Computed values

Formula; Space group; Theory; Result
Ce4FeBi2; I4/mmm; r2SCAN+rVV10; states at Fermi level with spin-orbit coupling 0.86 per eV per atom
IrGa2 intermetallic; Pnma; r2SCAN; states at Fermi level with spin-orbit coupling 0.20 per eV per atom
platinum aluminum boride Pt6Al2B; Fm-3m; r2SCAN; "states at Fermi level with spin-orbit coupling 0.38 per eV per atom; cohesive energy with spin-orbit coupling 5.47 eV/atom"
Ag12Au6Al; R-3; r2SCAN; states at Fermi level with spin-orbit coupling 0.31 per eV per atom